rev-vdW-DF2 predicts that the reaction Ta(HN(CH3)2)(N(CH3)2)2(NH)* → Ta(N(CH3)2)2(NH)* + HN(CH3)2* on N-terminated ε-TaN(10-11) has a breaking Ta-N bond distance at the TS of 3.84 Å, a TS imaginary mode frequency with a frozen slab (absolute value) of 37 cm^-1, a total net Bader charge of the adsorbed species in the TS geometry of -0.30 e and a ΔE$_{ZPE}$‡ for the forward reaction of -0.09 eV.